Simulation summary

Crystal, System, Method, Ionization potential [eV]
LiCaAs, "(001) film, about 8 Å thick, with barium in place of the outermost calcium", LDA, 2.07